First-principles data

GeC (#136)
functional: GAM
V/N: 12.7 A^3/atom

orthorhombic Sb2Se3 (#62), [001] axis strained uniaxially by -1%
functional: rVV10
calculated smallest valence-to-conduction band gap at the same k-point: 0.728 eV
experimental value: unstrained Sb2Se3 (orthorhombic, Pnma): smallest direct gap = 1.17 eV (298 K)

BaGaPO (P3m1)
functional: TM
orientationally averaged effective hole mass (harmonic average): 0.254 m_0

Ta2VNi (#123)
functional: r2SCAN meta-GGA
density of states within about 0.2 eV of the Fermi energy: 1.007 states/eV per atom
mean Fermi speed: 3.323 10⁵ m/s